bilayer of MoSiGeN4 (N-Si-N-Mo-N-Ge-N from the bottom) on MoSi2N4 in AbBcBbA AbBcBbA stacking, sites lettered from the bottom, anions in capitals, strained to a common lattice by HSE06-D3(BJ) on r2SCAN+rVV10 geometries (remark: not checked against measurements; sensitive to the layer spacing, which this method didn't relax) => stacking energy relative to AbBcBbA BcCaCcB 92.16 meV per unit cell